First-principles data

Q: What does DFT (LDA) give for Hf2S [P63/mmc] (at 4 GPa) (remark: doubtful: the average over energy may be far from the value at the Fermi level itself, and can even change the other way)?
A: The density of states within about 0.2 eV of the Fermi energy is 0.413 states/eV per atom.

Task: estimate the HSE06@PBE result for Cd2SeTe [R3m] (+1% biaxial strain in the (0001) plane).
Answer: calculated electronic band gap 0.80 eV

Task: estimate the PET-OMat-S (machine-learned potential) result for RuIrNi2Al5 [Pmm2] (remark: without LO-TO splitting).
Answer: highest-frequency Γ mode without LO–TO splitting 393 cm⁻¹

Q: What does PBE+D3(BJ) give for TiSnS4 [P-3m1] (under biaxial strain of +0.8% in the (0001) plane) (remark: doubtful: the gap is so narrow that the bands may be inverted)?
A: The electron effective mass is 0.70 m_0.

Task: estimate the DFT-PBE result for NaCl-type lanthanum arsenide (1 GPa) (remark: without LO-TO splitting).
Answer: highest-frequency Γ mode without LO–TO splitting 126 cm⁻¹

Task: estimate the MACE-MPA-0 (machine-learned potential) result for Ti3InN4 [Pm-3m].
Answer: longitudinal sound velocity vl (polycrystalline) 8.221 km s⁻¹, transverse sound velocity vt of the polycrystalline aggregate 4.510 km s⁻¹ and elastic-constant Debye temperature TD 682.7 K

Task: estimate the DFT (LDA) result for Sn2SiC2 [R3m].
Answer: cell volume per atom 16.2 Å³/atom

Q: What does DFT-PBEsol give for Ti3P2S3 [P-62m]?
A: The cell volume per atom is 16.2 Å³/atom.